Computed values

* 2H-moly disulfide in P63/mmc, C replacing S, 2H polytype, at the measured lattice, charge 0, C3v symmetry: PBEsol average C–Mo bond length over 3 bonds to the defect C 2.015 Å